Simulation summary

We ran DFT-r2SCAN on Mg2PdO4 (Cmmm) (at 300 K) and found that its frequency at which the normalised accumulated lattice thermal conductivity reaches 50% is 135 cm^-1 and its frequency at which the normalised accumulated lattice thermal conductivity reaches 90% is 299 cm^-1. We ran DFT-r2SCAN on ZnS (zinc sulfide) (P3m1) (remark: signs depend on the cell's orientation) and found that its e15 coefficient is -0.08 C m⁻², its e22 coefficient is -0.08 C m⁻², its e31 coefficient is -0.08 C m⁻² and its e33 coefficient is 0.16 C m⁻².